First-principles data

Formula, System, Theory, Remark, Transition-state energy (relative to the separated reactants) [eV], Activation barrier (from the adsorbed state) [eV]
amorphous SiO2 surface bearing 4.1 OH groups per nm², "reaction O-[C5H15N2Si]* + Hf(NMe2)4 → O-Hf(NMe2)3* + [C5H15N2Si]NMe2 (Hf(NMe2)4 = tetrakis(dimethylamido)hafnium) at a full inhibitor layer of tris(dimethylamino)(methyl)silane (bound by SiMe(NMe2)3 + H* → SiC5H15N2* + C2H7N; 1.4 per nm²), 1.45 nm² cell", rev-vdW-DF2//r2SCAN+rVV10, "not checked against measurements; from a constrained structure, not a true saddle; one patch of a glass that a learned potential made; the slab has a lower form; the true top may be higher", 0.81, 1.63